Calculated properties

LDA run on Ga2Mo2Ti (space group No. 127) (remark: doubtful: it includes the strain energy of another functional's geometry) finished: ΔEf = -0.26 eV per atom